Q: What does r2SCAN + Boltzmann transport with a constant mean free path give for Ba3Pt4Al4 (Cmcm) (r2SCAN structure, axes b < a < c) (remark: this method missed its lab check; the bands' parts of the mean Hall coefficient nearly cancel, so unequal scattering could change even its sign)?
A: The ordinary RH (B ∥ a, B → 0, 295 K) is -4.66 ×10⁻¹⁰ m³/C, the normal Hall coefficient at 295 K (low field along b, negative for n-type conduction) is -8.12 ×10⁻¹⁰ m³/C, the low-field ordinary RH (295 K, H ∥ c) is 2.00 ×10⁻¹⁰ m³/C and the orientation-averaged normal Hall coefficient at 295 K (low field, negative for n-type conduction) is -3.59 ×10⁻¹⁰ m³/C.

Q: What does PBE0-D3(BJ) give for the gas-phase reaction BCl2(acac) → BCl2 + acac (acac: acetylacetonato)?
A: The r(B-O), leaving ligand, reactant geometry is 1.490 Å, the total Wiberg-Mayer bond order to the leaving ligand is 1.50, the Σq_Bader over the atoms of the leaving ligand, reactant state is -0.78 e and the vertical bond dissociation energy, electronic energy only is 644 kJ mol⁻¹.

Q: What does scalar-relativistic r2SCAN give for an isolated neutral Ne–Ge atom pair (lowest electronic state found, spin-unrestricted)?
A: The net number of unpaired electrons at 0.45 Å is 2, the net number of unpaired electrons at 0.5 Å is 2, the net number of unpaired electrons at 0.6 Å is 0.00, the net number of unpaired electrons at 0.7 Å is 2, the net number of unpaired electrons at 0.8 Å is 2 and the net number of unpaired electrons at 0.9 Å is 2.

Q: What does r2SCAN ΔSCF on r2SCAN+rVV10 geometries give for a Hf atom (in C6H18HfN3; bonded to 3 N, and to 2 Ge of the surface) of the adsorbed product of the step Hf(NMe2)4 → Hf(NMe2)3* + NMe2* on clean Ge(100)-p(2×2) with buckled dimers (coverage 0.78 per nm²) (remark: its lab check passed, but had no case like this; its calibration, in a metal, may not carry over; the product may have lower forms; less sure, as electrons probably drifted into a level that the hole pulls down; less sure for a transition metal in a compound)?
A: The Hf 4f7/2 BE (vs. E_vac of the adsorbate-free surface, one-point calibration to experiment) is 20.70 eV.

Task: estimate the ωB97M-V//ωB97X-D3(BJ) result for gaseous GaMe2Et (name: ethyldimethylgallium).
Answer: proportion of C 2p character in the vertically ionised molecular orbital 71 %, proportion of H 1s character in the vertically ionised molecular orbital 12 %, proportion of Ga 4p character in the vertically ionised molecular orbital 10 % and r.m.s. radius of the orbital that loses an electron on vertical ionisation 2.0 Å

Q: What does DFT (PBEsol) give for the band of the O-H stretch of weakly hydrogen-bonded OH bonded to Si (one mode per cell) at the reacting site after the step O-H* + SiHCl3 → O-SiHCl2* + HCl on a-SiO2 surface at a coverage of 4.1 OH/nm² (1.5 nm² cell) (remark: not checked against measurements; one small patch, and a learned potential made the glass; the product may have lower forms)?
A: The out-of-plane IR intensity per cell is 41 km/mol.

Task: estimate the RPBE ΔSCF on r2SCAN+rVV10 geometries result for a C atom (bonded to 3 H and O) of intact adsorbed SiMe3(OMe) on adsorbate-free Mo (110) facet (coverage 0.89 per nm²) (remark: its lab check passed, but had no case like this).
Answer: C 1s binding energy (referenced to the Fermi level, calibrated to one measured line) 286.47 eV

Task: estimate the rev-vdW-DF2//r2SCAN+rVV10 result for methoxo(methyl)bis(methylcyclopentadienyl)hafnium adsorbed on a full inhibitor layer of ethanol (bound by EtOH → C2H5O* + ½ H2; 6.7 per nm²), less one molecule per cell, on bare W(110) (1.48 nm² cell) (remark: not checked against measurements; the reference layer relaxed to a lower form).
Answer: molecular adsorption energy (negative if bound) -0.58 eV

Task: estimate the ωB97X-D3(BJ) result for gaseous LaMe3⁺ (doublet, cation of: trimethyllanthanum).
Answer: zero point energy (ZPE) 2.673 eV

Q: What does RPBE ΔSCF on r2SCAN+rVV10 geometries give for a C atom (in C3H7ClSi; bonded to 3 H and C) of reacted Si(nPr)Cl3 (split into C3H7ClSi (on O and Ru) and 2 × Cl (on Ru)) on Ru(0001), with a quarter layer of O in hcp hollows (2×2) (coverage 0.99 per nm²) (remark: its lab check passed, but had no case like this; other products may be lower; the hole is probably overscreened in this small cell; a charge-transfer final state, so the main line may lie higher)?
A: The C 1s binding energy (referenced to the Fermi level, calibrated to one measured line) is 284.83 eV.

Q: What does r2SCAN+rVV10//rev-vdW-DF2 give for cleavage of hydrogen from surface-bound CH3CH2CH2, with CH3CHCH2 and H both staying adsorbed, on tetragonal WSi2(112) terminated by silicon (remark: not checked against measurements)?
A: The ΔE of reaction with adsorbates at infinite separation is 0.12 eV.

Task: estimate the CCSD(T)//ωB97X-D3(BJ) result for dissociative electron ionisation of an isolated WHF5 molecule into WHF4⁺, atomic fluorine and 2 outgoing electrons (remark: not checked against measurements).
Answer: 0 K thermochemical threshold energy 13.25 eV